DFT results

Compound	Case	Method	Remark	Carbon partial atomic charge (IAO scheme, ground state) [e]
model 4 of SiO₂ on polar 4H-SiC surfaces	C atom (bonded to 2 C at 1.27 to 1.33 Å with an angle of 165°; 1.1 Å from the defect's centre; 0.8 Å into the 4H-SiC from the interface at the Si face (0001) of 4H-SiC) at a regular C-C bond with added O (charge +2; 0.9 Å into the 4H-SiC from the interface at the Si face (0001) of 4H-SiC) in a stack	HSE06 hybrid DFT	one small model of the interface; atoms move off their sites; the passivant doesn't stay bonded at the defect; a bond of the stack has broken; the named bond stays whole, and another breaks	0.21